trigonal RbLiGeF₆ [P312]; PBEsol; static dielectric constant ε0: 5.0
VPO5 [P42/mbc], +1% uniaxial strain along [001]; r2SCAN; static dielectric constant ε0: 11.0
LiBi4Nb3O14 [C2/c]; r2SCAN+D3(BJ); static dielectric constant ε0: 75.2
triclinic NaC₉H₇O₇ [P1̄], -1% uniaxial strain along [001]; PBEsol; static dielectric constant ε0: 4.7